Computed values

Crystal & System & Method & Remark & Result \\
\hline
step CH3CH2OH* → CH3CHOH* + H* on DMPD-precovered Ru(0001) (1.3 DMPD/nm²) & 1.59 nm² cell, dmpd: 2,4-dimethylpentadienyl & RPBE//rev-vdW-DF2 & any barrier to entering the layer is left out & energy of the transition state relative to the gas-phase reactant 1.02 eV \\
transfer of H from adsorbed Mo((CH3)3CN)2Cl2 to the surface, giving Mo(CH3C(CH2)(CH3)N)((CH3)3CN)Cl2* and H*, on Mo(110) carrying 11.4 O per nm² & lateral cell area: 1.75 nm² & rev-vdW-DF2 & this method missed its lab check on clean surfaces' barriers; the layer has a lower arrangement that the search missed; the barrier may be too high, as the path starts above the reactants' lowest state; the layer rearranges into a higher form than its reference, and a lower one may exist & energy of the transition state relative to the gas-phase reactant -0.42 eV; energy of the transition state less that on the clean surface, both relative to the gas 4.42 eV \\